First-principles data

crystal & symmetry & theory & calculated widest band gap in the vicinity of the Fermi level [eV] & calculated gap between the highest occupied and lowest unoccupied levels [eV] & polycrystalline shear modulus in the Voigt-Reuss-Hill approximation [GPa] & E_VRH [GPa] & single-crystal elastic constant C11 [GPa] & single-crystal elastic constant C12 [GPa] \\
\hline
Ca2BiSbO6 & #148 & HISS & 4.476 & 4.476 & 70.21 & 181.1 & 269.3 & 119.8 \\